Calculated properties

Formula, Method, ρ [g/cm^3], Decomposition energy ΔEd (compound minus competing phases) [meV/atom], E_coh per atom [eV per atom]
cuspidine-type Ga₂Gd₄O₉, DFT-r2SCAN, 6.98, 27, 6.35